We ran LAK on r2SCAN geometries on an O atom (bonded to 2 In, 1 Ga and 1 Zn; 3.67 Å from the defect) at interstitial H (charge -1; as a hydroxyl; nearest metals Zn at 2.2 Å, Zn at 2.3 Å, In at 2.5 Å, In at 2.6 Å and In at 2.7 Å) in melt-quenched amorphous InGaZnO4 (quench rate 270 K/ps) (remark: such values missed their lab check; a learned potential made the glass; metals trap two of the electrons, and in HSE06 such forms are almost never as stable as charge +1; includes a lasting rearrangement of the glass) and found that its NQCC C_Q for ¹⁷O is 2.20 MHz.